CaFe4Sb12 skutterudite, germanium replacing antimony, 1/24 substitution | GGA-PBEsol | substitution energy 0.57 eV
Ti3TaN (Pm-3m), sulfur replacing nitrogen, 1/8 substitution | GGA-PBEsol | substitution energy 2.11 eV